Calculated properties

compound; system; functional; net spin on all the Nb atoms [electrons]; net spin on all the O atoms [electrons]; net spin on all the Zr atoms [electrons]
monoclinic O₂Zr; substitutional Nb on the Zr site neighboring an O self-interstitial (Nb_Zr–Oᵢ), spin-1/2 center with charge -2 and roughly C1 symmetry; DD-PBE0 on HSE06 geometries; 0.77; 0.19; 0.04